gaseous CoCp(CO)(NMe3), name: carbonyl(cyclopentadienyl)(trimethylamine)cobalt by ωB97X-D3(BJ) (remark: a ground state's spin is unsure) -> Co Hirshfeld charge 0.09 e, Hirshfeld charge of the cyclopentadienyl ligand -0.22 e, carbonyl ligand Hirshfeld charge q(CO) -0.07 e, Hirshfeld group charge on the Me3N ligand 0.21 e, Hirshfeld spin on Co 1.85, Hirshfeld spin population of the cyclopentadienyl (Cp) group 0.16